DFT results

Crystal	Symmetry	Functional	Result
Ag2V2O7	C2/m	DFT (r2SCAN)	ρ 4.73 g/cc
Cu2CrSiS4	I-42m	DFT (r2SCAN)	B0 83 GPa
DyNi(SO4)(OH)3	Pnma	r2SCAN+U	Pugh ratio (K/G) 1.96; vl 5.44 km/s; S-wave velocity VS 3.00 km/s; vm 3.34 km/s; Debye characteristic temperature 462 K; lower limit of lattice thermal conductivity 1.4 W/m-K
TbCd	Pm-3m	DFT (r2SCAN)	Tb–Cd nearest-neighbor distance 3.24 Å
CaAu2Ga2	P4/nmm	DFT (r2SCAN)	atomic volume 20.3 Å3/atom
Hf2TiNbO	P4/mmm	DFT (r2SCAN)	⟨V_Bader⟩(Hf) 17.3 Å^3; ⟨V_Bader⟩(Ti) 13.0 Å^3; ⟨V_Bader⟩(Nb) 25.0 Å^3; ⟨V_Bader⟩(O) 9.7 Å^3
Y3Ni4Cu2	C2/m	DFT (r2SCAN)	bandwidth of hyperbolic dispersion 0.00 eV; ⟨ε2^inter⟩ (800–2500 nm) 41
Y6Rh2AsTe3	C2/m	r2SCAN+rVV10	absorptive part of the interband relative permittivity at 3 eV 11; absorptive part of the interband relative permittivity at 5 eV 11